Sb<sub>2</sub>SSeI<sub>2</sub>, 2D slab, -1.5% biaxial strain in its plane / PBEsol+D3(BJ) / calculated band gap E<sub>g</sub> 1.68 eV
Ti<sub>7</sub>NbN<sub>8</sub> (space group C2/m, #12), +2% uniaxial strain along [100] / DFT-PBE / calculated band gap E<sub>g</sub> 0.00 eV
SnGa (space group P6<sub>3</sub>mc, #186) / DFT-PBE / calculated band gap E<sub>g</sub> 0.00 eV
HfTiO<sub>4</sub> (space group I-4m2, #119), +3% uniaxial strain along [001], other dimensions held / DFT-HSE06 / calculated band gap E<sub>g</sub> 3.77 eV [experiment: HfTiO4 (orthorhombic, Pbcn): optical gap 3.42 eV (film, annealed, indirect allowed transition, XPS Hf:Ti 0.38:0.62, optical absorption)]